Simulation summary

CsBa(CO3)2 (C2/c); DFT-HSE06; calculated band gap 0.00 eV